At the TM level, CaInN (P4/nmm) shows a calculated Eg of 0.00 eV.
According to HSE06 hybrid DFT, Cd3Zn2Se2Te3 (R3m) (+0.75% biaxial strain in the (0001) plane) has a calculated Eg of 1.22 eV.